First-principles data

AgSn2InTe4 (P2/m)
functional: DFT-r2SCAN
formation energy: -0.25 eV/atom